DFT results

Formula; Symmetry; System; Theory; Remark; Result; lab value
monoclinic Cd₃MgS₄; Pm; -; DFT (r2SCAN); -; "density 4.113 g/cm³; mean distance to the nearest neighbour 2.497 Å; lattice constant a 6.700 Å; lattice constant b 4.130 Å; lattice constant c 7.145 Å; β of the conventional cell 90.04 °"; -
tetragonal Sr₂Cs₂Cl₃Br₃; P4̄m2; -; DFT (PBEsol); -; "density 3.406 g/cm³; mean distance to the nearest neighbour 3.094 Å; lattice constant a 5.770 Å; lattice constant c 11.52 Å; mean distance from the Sr site to its 6 nearest neighbours 2.884 Å"; -
orthorhombic WZrC; Ima2; -; DFT (PBEsol); -; "density 12.20 g/cm³; mean distance to the nearest neighbour 2.391 Å; lattice constant a 5.137 Å; lattice constant b 5.530 Å; lattice constant c 5.500 Å; mean distance from the C site to its 10 nearest neighbours 2.438 Å"; -
hexagonal GeSnO₄; P6̄m2; -; DFT (r2SCAN); -; "density 2.891 g/cm³; mean distance to the nearest neighbour 1.766 Å; lattice constant a 5.921 Å; lattice constant c 9.661 Å; mean distance from the Sn site to its 4 nearest neighbours 1.906 Å"; -
TiHfO4; F-43m; -; DFT (PBEsol); -; "density 2.992 g/cm³; mean distance to the nearest neighbour 1.828 Å; lattice constant a 8.638 Å; mean distance from the Ti site to its 4 nearest neighbours 1.807 Å"; TiHfO4 (Pbcn): density 7.21 g/cm³
L11 PtCu; R-3m; -; DFT (PBEsol); -; "density 15.94 g/cm³; mean distance to the nearest neighbour 2.636 Å; lattice constant a 2.707 Å; lattice constant c 12.74 Å; shortest distance from Pt to another atom 2.636 Å"; "a = 2.7, c = 12.9 Å (L1_1 (rhombohedral, ordered)); PtCu (rhombohedral mineral, R-3m): density 15.63 g/cm³ (calculated from X-ray cell)"
rhombohedral GeBi₂S₄; R3̄m; -; rev-vdW-DF2; -; "density 6.289 g/cm³; mean distance to the nearest neighbour 2.611 Å; lattice constant a 3.581 Å; mean distance from the S site to its 6 nearest neighbours 2.962 Å"; -
rhombohedral PtCoFe₂; R3m; -; DFT (PBE); -; "density 11.73 g/cm³; mean distance to the nearest neighbour 2.511 Å; lattice constant a 2.695 Å; lattice constant c 24.70 Å; mean distance from the Pt site to its 12 nearest neighbours 2.692 Å"; -
NiZn2O3; Cm; -; DFT (PBEsol); not the ground state; "density 5.686 g/cm³; mean distance to the nearest neighbour 1.942 Å; lattice constant a 5.420 Å; lattice constant b 9.780 Å; lattice constant c 3.296 Å; β of the conventional cell 127.5 °"; -
hexagonal VWSe₂Te₂; P6̄m2; magnetic moments reversed on every other (101̄0) plane; rev-vdW-DF2; -; "density 8.038 g/cm³; mean distance to the nearest neighbour 2.618 Å"; -
orthorhombic RbNa₃F₄; Imma; Imma chemical order, 50% hetero-pairs; DFT (PBE); -; "density 2.834 g/cm³; lattice constant a 7.239 Å; lattice constant b 10.23 Å; lattice constant c 7.296 Å"; -
Ge5C; I-4m2; -; DFT (PBE); -; "density 5.281 g/cm³; mean distance to the nearest neighbour 2.300 Å; lattice constant a 3.796 Å; lattice constant c 16.37 Å; mean distance from the C site to its 4 nearest neighbours 2.176 Å"; -